AuSbS$_2$ (P4mm), atomically thin sheet, thickness 1 layer by PBE+D3(BJ) => cleavage energy 0.6 J m-2